[collision-limit rate theory on CCSD(T)//ωB97X-D3(BJ)] vapor-phase conversion of ScBr3 and SiH(CH3)3 into ScHBr2 and SiBr(CH3)3 by exchange of ligands (remark: not checked against measurements; no saddle was found, and the real rate may be far lower): log10 of an upper bound on the rate constant in cm³ molecule⁻¹ s⁻¹ (100 °C, high-pressure limit) = -25.2, log10 of an upper bound on the rate constant in cm³ molecule⁻¹ s⁻¹ (200 °C, high-pressure limit) = -21.6, log10 of an upper bound on the rate constant in cm³ molecule⁻¹ s⁻¹ (300 °C, high-pressure limit) = -19.3, log10 of an upper bound on the rate constant in cm³ molecule⁻¹ s⁻¹ (400 °C, high-pressure limit) = -17.6